At the GGA-PBEsol level, VTaO4 in P21/c shows a lowest optical phonon at the zone centre (negative if imaginary) of 54.69 cm⁻¹.
At the GGA-PBEsol level, Ti3Cu4Ge2 in P-62m, #189 shows a lowest optical phonon at the zone centre (negative if imaginary) of 98.35 cm⁻¹.
At the GGA-PBEsol level, BaPt4B4 in I4/m, #87 shows a lowest optical phonon at the zone centre (negative if imaginary) of 78.43 cm⁻¹.
According to PET-OMat-S (machine-learned potential), Zr8C3N2 in C2/m has a lowest optical phonon at the zone centre (negative if imaginary) of 156.5 cm⁻¹.
At the PET-OMat-S (machine-learned potential) level, CoAgAl2 in P-3m1, #164 shows a lowest optical phonon at the zone centre (negative if imaginary) of 75.02 cm⁻¹.
According to MACE-MPA-0 (machine-learned potential), YHf4Co5 in P4/mmm, #123 has a lowest optical phonon at the zone centre (negative if imaginary) of 36.01 cm⁻¹.
At the PET-OMat-S (machine-learned potential) level, SrIr2Si2 in I4/mmm, #139 shows a lowest optical phonon at the zone centre (negative if imaginary) of 128.0 cm⁻¹.
According to MEAM (force field), PtCu4 in I4/m, #87 has a lowest optical phonon at the zone centre (negative if imaginary) of 132.5 cm⁻¹.
At the PET-OMat-S (machine-learned potential) level, W7Ni6 in R-3m, #166 shows a lowest optical phonon at the zone centre (negative if imaginary) of 75.42 cm⁻¹.
At the r²SCAN level, HgN2 in C2/m, #12 shows a lowest optical phonon at the zone centre (negative if imaginary) of -56.08 cm⁻¹.
According to r²SCAN, Fe2IrAl3 in P4/mmm, #123 (remark: doubtful: the run may have ended in a false, metastable or unconverged electronic or spin state) has a lowest optical phonon at the zone centre (negative if imaginary) of -421.7 cm⁻¹.
According to GGA-PBEsol, Sc5SbSe4 in Immm, #71 has a lowest optical phonon at the zone centre (negative if imaginary) of 58.97 cm⁻¹.
According to PET-OMAD-S (machine-learned potential), SrCa2Te3 in P-3m1, #164 has a lowest optical phonon at the zone centre (negative if imaginary) of 68.22 cm⁻¹.
At the MACE-MPA-0 (machine-learned potential) level, PdNiSn in P-62m, #189 shows a lowest optical phonon at the zone centre (negative if imaginary) of 68.10 cm⁻¹.
According to PET-MAD-S 1.6 (machine-learned potential), RhZn8 in I4/mmm (remark: doubtful: it relaxed to a cell whose proportions differ from the given one's by over 8%) has a lowest optical phonon at the zone centre (negative if imaginary) of 58.82 cm⁻¹.
According to PET-OMat-S (machine-learned potential), Nb4AuAlC2 in P-6m2, #187 has a lowest optical phonon at the zone centre (negative if imaginary) of 65.00 cm⁻¹.
According to EAM (force field), W3Mo4 in C2/m has a lowest optical phonon at the zone centre (negative if imaginary) of 100.2 cm⁻¹.
According to PET-OMat-S (machine-learned potential), W2Mo2Co in Cm, #8 has a lowest optical phonon at the zone centre (negative if imaginary) of 120.8 cm⁻¹.
According to SevenNet-0 (machine-learned potential), Y2CS in P63/mmc has a lowest optical phonon at the zone centre (negative if imaginary) of 67.67 cm⁻¹.
According to GGA-PBEsol, CaLaAuZn in F-43m has a lowest optical phonon at the zone centre (negative if imaginary) of 62.27 cm⁻¹.
According to GGA-PBEsol, YNi2Al2 in I4/mmm has a lowest optical phonon at the zone centre (negative if imaginary) of 138.7 cm⁻¹.
According to GGA-PBEsol, Sc2SiTe in R-3m, #166 has a lowest optical phonon at the zone centre (negative if imaginary) of 145.4 cm⁻¹.
At the PET-OMAD-S+D3(BJ) (machine-learned potential) level, calcium metavanadate (CaV2O6) in C2/c, #15 shows a lowest optical phonon at the zone centre (negative if imaginary) of 39.68 cm⁻¹.
At the SevenNet-l3i5 (machine-learned potential) level, scandium(III) telluride (Sc2Te3) in P2_1/m, #11 shows a lowest optical phonon at the zone centre (negative if imaginary) of 44.45 cm⁻¹.